First-principles data

When PbCd₂ZnSe₄ (Pm, monoclinic) (+2.4% (001) biaxial strain, out-of-plane dimension fixed) is calculated with GGA-PBEsol, the energy relative to the unstrained cell is 7.498 meV/atom and the mean in-plane stress, positive in tension is 1.738 GPa. We ran rigid-ion Morse (force field) on akimotoite (MgSiO₃) (+4.5% axial strain in the [0001] direction) and found that its energy relative to the unstrained cell is 18.21 meV/atom and its uniaxial stress, positive in tension is 13.77 GPa. We ran revTPSS on wurtzite ZnTe (P63mc) (+5.4% shear strain between [1-100] and [11-20]) and found that its energy relative to the unstrained cell is 5.699 meV/atom and its shear stress is 1.175 GPa. We ran SCAN on rocksaline MgMoN₂ (+2.4% (11-20) biaxial strain, out-of-plane dimension fixed) and found that its energy relative to the unstrained cell is 21.26 meV/atom and its mean in-plane stress, positive in tension is 14.11 GPa. We ran SevenNet-l3i5 (machine-learned potential) on Mn₂CoGa (F-43m, cubic) ((001) biaxial strain, ε = +2.4%) and found that its energy relative to the unstrained cell is 3.129 meV/atom and its mean in-plane stress, positive in tension is 1.675 GPa. We ran r²SCAN+rVV10 on 2H-WSe₂ (+3% axial strain in the [11-20] direction) and found that its energy relative to the unstrained cell is 10.08 meV/atom and its uniaxial stress, positive in tension is 5.065 GPa. We ran r²SCAN on ordered FeAl₁.₅Ga₀.₅ (C2, monoclinic) ((001) biaxial strain, ε = +1%) and found that its energy relative to the unstrained cell is 2.587 meV/atom and its mean in-plane stress, positive in tension is 3.218 GPa. We ran optPBE-vdW on ordered Mg₀.₇₅Zn₀.₂₅Se (Amm2, orthorhombic) ((010) biaxial strain, ε = -2%) and found that its energy relative to the unstrained cell is 5.036 meV/atom and its mean in-plane stress, positive in tension is -1.465 GPa. When HgZn₃SeTe₃ (Pmm2, orthorhombic) (+1.12% shear deformation between [100] and [010]) is calculated with r²SCAN+D3(BJ)-ATM, the energy relative to the unstrained cell is 0.155 meV/atom and the shear stress is 0.158 GPa. When Ba₂Nb₂O₇ (C2/m, monoclinic) (-3% axial strain in the [010] direction) is calculated with DFT-LDA, the energy relative to the unstrained cell is 0.665 meV/atom and the uniaxial stress, positive in tension is -0.332 GPa. When HfZrPtSe₆ (P3m1, trigonal) (+3.38% shear deformation between [11-20] and [1-100]) is calculated with r²SCAN+D3(BJ), the energy relative to the unstrained cell is 4.469 meV/atom and the shear stress is 1.758 GPa. When Si5C3 (I-42m) (+3% uniaxial strain along [001]) is calculated with Tersoff (force field), the energy relative to the unstrained cell is 6.535 meV/atom and the uniaxial stress, positive in tension is 5.645 GPa. When Sr₂MnO₃ (Immm, orthorhombic) (-1% axial strain in the [010] direction) is calculated with rigid-ion Morse (force field) (remark: doubtful: it relaxed to a cell whose proportions differ from the given one's by over 8%), the energy relative to the unstrained cell is 0.731 meV/atom and the uniaxial stress, positive in tension is -1.506 GPa. When Co₂Ni₃Ag (P4/mmm, tetragonal) ((001) biaxial strain, ε = +1.5%) is calculated with EAM (force field), the energy relative to the unstrained cell is 1.557 meV/atom and the mean in-plane stress, positive in tension is 1.294 GPa. We ran MACE-MPA-0 (machine-learned potential) on CsRbLi2I4 (Imm2) (+1% biaxial strain in the (100) plane) and found that its energy relative to the unstrained cell is 0.506 meV/atom and its mean in-plane stress, positive in tension is 0.187 GPa. When LaAuO₂ (R-3m, rhombohedral) (+1.5% (0001) biaxial strain, out-of-plane dimension fixed) is calculated with GGA-PBEsol, the energy relative to the unstrained cell is 5.263 meV/atom and the mean in-plane stress, positive in tension is 3.137 GPa. We ran PET-OMat-S (machine-learned potential) on full-Heusler MnFe₂Si (uniaxially strained by +1.5% along [001], zero transverse strain) and found that its energy relative to the unstrained cell is 2.873 meV/atom and its uniaxial stress, positive in tension is 5.609 GPa. When zinc blende CdSe (F-43m, cubic) ((110) biaxial strain, ε = +2%) is calculated with DFT-LDA, the energy relative to the unstrained cell is 5.474 meV/atom and the mean in-plane stress, positive in tension is 1.710 GPa. We ran PBEsol+D3 on B2NP (Pmn21) (-0.75% uniaxial strain along [010]) and found that its energy relative to the unstrained cell is 0.859 meV/atom and its uniaxial stress, positive in tension is -4.309 GPa. When Zr₂CoNi (P2₁/m, monoclinic) ((001) biaxial strain, ε = -0.5%) is calculated with EAM (force field) (remark: doubtful: it relaxed to a cell whose proportions differ from the given one's by over 8%), the energy relative to the unstrained cell is 0.311 meV/atom and the mean in-plane stress, positive in tension is -0.636 GPa. We ran MACE-MPA-0 (machine-learned potential) on Ti₃GaC (Cmcm, orthorhombic) (-2.4% axial strain in the [001] direction) and found that its energy relative to the unstrained cell is 4.505 meV/atom and its uniaxial stress, positive in tension is -4.150 GPa. We ran GGA-PBEsol on antifluorite Mg₂Si ((001) biaxial strain, ε = -1%) and found that its energy relative to the unstrained cell is 1.821 meV/atom and its mean in-plane stress, positive in tension is -1.389 GPa. We ran WC on ordered GaAs₀.₅Sb₀.₅ (P3m1, trigonal) (+2.4% axial strain in the [11-20] direction) and found that its energy relative to the unstrained cell is 3.713 meV/atom and its uniaxial stress, positive in tension is 2.010 GPa. When Al4CO4 (Cmc21) (-2% uniaxial strain along [010]) is calculated with r²SCAN, the energy relative to the unstrained cell is 2.053 meV/atom and the uniaxial stress, positive in tension is -2.635 GPa. We ran GGA-PBEsol on MgCdZnO3 (P3m1) (-1.5% uniaxial strain along [1-100]) and found that its energy relative to the unstrained cell is 0.865 meV/atom and its uniaxial stress, positive in tension is -1.188 GPa. When WMoSiGe₃ (Cm, monoclinic) (+1% axial strain in the [100] direction) is calculated with MACE-MPA-0 (machine-learned potential), the energy relative to the unstrained cell is 1.491 meV/atom and the uniaxial stress, positive in tension is 3.152 GPa. We ran rSCAN on CuInSe₂ (P-4m2, tetragonal) ((001) biaxial strain, ε = -3%) and found that its energy relative to the unstrained cell is 9.513 meV/atom and its mean in-plane stress, positive in tension is -2.146 GPa. When Ca₃Sb₂S₄Te₂ (R-3m, rhombohedral) ((0001) biaxial strain, ε = -0.75%) is calculated with rVV10, the energy relative to the unstrained cell is 0.889 meV/atom and the mean in-plane stress, positive in tension is -0.711 GPa. We ran DFT-LDA on 1T-HfSe₂ (-0.8% axial strain in the [1-100] direction) and found that its energy relative to the unstrained cell is 0.736 meV/atom and its uniaxial stress, positive in tension is -0.946 GPa. We ran r²SCAN+rVV10 on AlBN₂ (Cm, monoclinic) (+1.5% (001) biaxial strain, out-of-plane dimension fixed) and found that its energy relative to the unstrained cell is 6.694 meV/atom and its mean in-plane stress, positive in tension is 8.209 GPa. When MgZnSSe (Pmm2, orthorhombic) ((001) biaxial strain, ε = -1%) is calculated with LAK, the energy relative to the unstrained cell is 0.828 meV/atom and the mean in-plane stress, positive in tension is -0.512 GPa. When SiC (P3m1, trigonal) ((11-20) biaxial strain, ε = +1.5%) is calculated with GFN1-xTB (tight binding), the energy relative to the unstrained cell is 7.136 meV/atom and the mean in-plane stress, positive in tension is 6.624 GPa.